DFT results

Task: estimate the HSE06 hybrid DFT result for a Ge vacancy defect (Vac_Ge) in tetragonal germanium dioxide (Q = -1, S = 1/2, point group ~Cs) (remark: the state is in doubt).
Answer: total spin-up minus spin-down population of the Ge atoms 0.00 electrons and total spin-up minus spin-down population of the O atoms 1.00 electrons

Task: estimate the RPBE//rev-vdW-DF2 result for Al(acac)Cl adsorbed on Al/Ir-terminated IrAl(110) (acac: acetylacetonate) (remark: the same calculation in rev-vdW-DF2 missed its lab check).
Answer: formation energy relative to Al(s), CH4(g), H2O(g), HCl(g) and H2(g) 3.02 eV

Task: estimate the r2SCAN on r2SCAN+rVV10 geometries result for intact adsorbed CO on bare Si(100), with buckled dimers (p(2×2)) (coverage 0.85 per nm²).
Answer: E_vac(with adsorbate) − E_vac(without adsorbate) -0.09 eV

Task: estimate the rev-vdW-DF2 result for CH3OH adsorbed on Co(0001).
Answer: vibrational zero-point energy change accompanying adsorption 0.04 eV, total net Bader charge summed over the adsorbate atoms 0.00 e, change in work function due to adsorption of one adsorbate per 0.85 nm² -0.91 eV and harmonic ν_max of the adsorbate 3564 cm⁻¹

Q: What does rev-vdW-DF2//r2SCAN+rVV10 give for atomic H adsorbed on bare hexagonal La2O3(0001) (0.83 adsorbates per nm²) (remark: not checked against measurements)?
A: The E_ads (negative for stable adsorption) is -0.87 eV and the adsorption energy per half H2 molecule consumed, free H2 as reference is 1.56 eV.

Q: What does HSE06 on r2SCAN geometries give for a Ga atom (bonded to 4 O; 3.41 Å from the defect) at interstitial H (charge +1; as a hydroxyl; nearest metals Ga at 2.4 Å, Ga at 2.6 Å, Ga at 2.6 Å, Ga at 3.1 Å and Ga at 3.4 Å) in non-crystalline Ga2O3 (remark: such values missed their lab check; a learned potential made the glass; includes a lasting rearrangement of the glass)?
A: The ⁷¹Ga C_Q is 24.9 MHz.

Task: estimate the PBE0-D3(BJ)//ωB97X-D3(BJ) result for gaseous AsPhCl2 (name: dichloro(phenyl)arsine) (remark: not checked against measurements).
Answer: IP_vert 9.35 eV, ionization energy (adiabatic) 8.86 eV, electron affinity at the fixed neutral geometry 0.31 eV, adiabatic electron affinity (AEA) 1.60 eV and negative-ion vertical detachment energy 3.45 eV

Task: estimate the HSE06-D3//r2SCAN+rVV10 result for trisilylamine adsorbed on a free monolayer of MoS2 (molecular adsorption, coverage 0.72 nm⁻²) (remark: not checked against measurements).
Answer: E_ads (negative for stable adsorption) -0.80 eV

Q: What does HSE06 on r2SCAN geometries give for a Ga atom (bonded to 4 O; 2.38 Å from the defect) at interstitial H (charge -1; as H on metal; nearest metals Ga at 1.6 Å, Ga at 2.0 Å, Ga at 2.4 Å, In at 3.1 Å and Ga at 3.2 Å) in amorphous oxide of In and Ga in the atomic ratio 1:5 (remark: such values missed their lab check; a learned potential made the glass; usually not the lowest form at this charge; the sign means little, as η is near 1)?
A: The ⁷¹Ga C_Q is 18.7 MHz.

Q: What does r2SCAN meta-GGA give for an O atom (bonded to 1 In, 1 Ga and 1 Zn; 3.04 Å from the defect) at an O vacancy (charge 0; the missing O was bonded to 2 In, 1 Ga and 1 Zn; nearest metals In at 1.5 Å, In at 1.7 Å, Ga at 2.3 Å, Zn at 2.9 Å and Ga at 3.4 Å) in amorphous In-Ga-Zn oxide (In:Ga:Zn = 3:1:2) (remark: not checked against measurements; a learned potential made the glass; includes a lasting rearrangement of the glass; with the core hole its sign may differ)?
A: The initial-state O 1s core-level shift (CLS) from the mean O binding energy in the defect-free film is 0.00 eV and the change in the atom's initial-state O 1s binding energy on introducing the defect is 0.04 eV.

Task: estimate the r2SCAN + one-dimensional multiphonon theory with HSE06 coupling result for a vacancy of In in bixbyite In2O3 (Ia-3) (on the In site with 6 O neighbours at a mean 2.19 Å, net spin 1 μB at charge 0 and 0 μB at charge -1) (remark: one charge is never the lowest (negative U); a lower electronic state was found; the host also self-traps holes; from an extrapolated curve; other routes probably dominate; such values missed their lab check badly, and real capture can be far faster).
Answer: σ_p(T = 300 K) for direct multiphonon capture of a hole at a defect of charge -1 4e-15 cm²

Task: estimate the LAK result for CaIrIn4 (Pmma) (relaxed using the r2SCAN functional, b the shortest axis and a the longest).
Answer: ballistic-limit conductance per cross-sectional area, current crossing the (111) plane 0.284 ×10¹⁵ S/m²

Task: estimate the r2SCAN meta-GGA result for an O atom (bonded to 1 Ga and 2 Zn; 3.10 Å from the defect) at an O vacancy holding one H (charge +1; as H on metal; the missing O was bonded to 2 In and 2 Zn; nearest metals Zn at 2.0 Å, Zn at 2.0 Å, In at 2.1 Å, Zn at 3.2 Å and Ga at 3.3 Å) in a-InGaZnO4 (cooling rate 270 K/ps) (remark: such values missed their lab check; a learned potential made the glass; includes a lasting rearrangement of the glass).
Answer: nuclear quadrupole coupling constant C_Q of ¹⁷O 5.64 MHz and asymmetry η_Q of the quadrupole coupling tensor 0.20

Task: estimate the DLPNO-CCSD(T)/CBS//B3LYP-D4 plus ωB97M-V/SMD solvation result for the hydrolytic cleavage of the Si-C bond in aqueous Si(CH3)3-CH3 (a cluster representing a low-k OSG dielectric) (3 further explicit waters, in pure water, dissociative path) (remark: this method missed its lab check; no saddle was found, so a constrained structure stands in for it).
Answer: relative Gibbs energy of TS2 (Si-O formation and H transfer, 25 °C, separated reactants = 0) 225.4 kJ mol⁻¹

Task: estimate the optB88-vdW//rev-vdW-DF2 result for SiH3 adlayer on the Cu(111) surface (cell cross-section 0.9 nm^2) (remark: at best metastable in rev-vdW-DF2).
Answer: mean energy of formation per adsorbate from SiH4(g) and H2(g) at 8.9 per nm² 0.10 eV

Q: What does RPBE//rev-vdW-DF2 give for MoO2(NH)Br2* → MoO2(NH)Br* + Br* on the Mo/N-terminated β-Mo2N(001) surface?
A: The energy barrier for the surface reaction from the adsorbed initial state is 0.02 eV.

Q: What does HSE06 hybrid DFT give for an interstitial O2 in amorphous InGaZnO_x (In:Ga:Zn = 1:1:4) (next to a cavity, relaxed structure at charge 0: triplet-state O2, first O not metal-bound, second O bound to Zn at 2.30 Å, E_F = E_C, O2 gas reference) (remark: a learned potential made the glass; not checked against measurements, and a related check on crystals missed; without dispersion; one site in one model)?
A: The E_form, charge state -1 is 0.51 eV.

Q: What does r2SCAN-D4//PBE0-D3(BJ) give for the gas-phase reaction ZnHEt → ZnH + Et (remark: the same calculation in ωB97M-V missed its lab check)?
A: The ΔH_diss(298 K) of the bond is 257.8 kJ mol⁻¹.

Task: estimate the B2GP-PLYP-D3(BJ)//ωB97X-D3(BJ) result for gaseous MgCl(OiPr) (name: chloro(isopropoxo)magnesium) (remark: not checked against measurements).
Answer: IP_vert 9.78 eV, ionization energy (adiabatic) 9.20 eV, electron affinity at the fixed neutral geometry 0.18 eV, adiabatic electron affinity (AEA) 0.72 eV and negative-ion vertical detachment energy 1.60 eV

Q: What does HSE06 hybrid DFT give for C at an interstitial site (C_i) in zinc-blende Si0.5Ge0.5 (an ordered alloy, charge +1, spin 1/2, about C2v symmetry, nucleus: Si with 1 C at 1.84 Å and 3 Ge at 2.38 to 2.52 Å, 1.84 Å from the atom with the most spin, mean of 2 alike) (remark: sensitive to the k-mesh; rough, as it's sensitive to the k-mesh; the isotropic part lacks core polarization)?
A: The ²⁹Si HFC A_xx (principal value of smallest magnitude) is 32.4 MHz, the intermediate-magnitude principal value of the ²⁹Si hyperfine tensor is 33.9 MHz and the ²⁹Si HF tensor principal value A_ii (largest in magnitude) is 34.9 MHz.

Q: What does optB88-vdW//rev-vdW-DF2 give for H* + MoI2* → HI* + MoI* on Si-terminated tetragonal MoSi2(112) (remark: the same calculation in rev-vdW-DF2 missed its lab check; the saddle has no imaginary mode on a rigid slab; the top lies below the separated reactants or products)?
A: The activation energy relative to the separately adsorbed reactants is 1.87 eV.

Task: estimate the HSE06 hybrid DFT result for Pd_ad on free-standing ML InSe (remark: not checked against measurements).
Answer: binding energy of the free neutral atom to the sheet (positive if bound) 2.19 eV

Task: estimate the HSE06 hybrid DFT result for Si on Zr's site in monoclinic ZrO2 (P21/c) (net spin 1 μB at charge -1 and 0 μB at charge -2) (remark: the host also self-traps holes; such energies were too low in their lab check).
Answer: photon energy of vertical emission on hole capture at charge -2, if radiative 3.67 eV

Task: estimate the transition-state theory on rev-vdW-DF2//r2SCAN+rVV10 result for the reaction [C5H7O2]* + Mo(MeCp)(CO)2(NO) → [C5H7O2]Mo(MeCp)(CO)(NO)* + CO (Mo(MeCp)(CO)2(NO) = dicarbonyl(methylcyclopentadienyl)(nitrosyl)molybdenum) at a full inhibitor layer of acetylacetone (enol) (bound by Hacac → C5H7O2* + ½ H2; 3.4 per nm²), less one molecule per cell, on bare TiN(100) slab (1.78 nm² supercell, gas pressure 10 Pa) (remark: not checked against measurements; an unconfirmed saddle; with estimated vibrations).
Answer: log10(k/s⁻¹) from the adsorbed state at 250 °C -9.6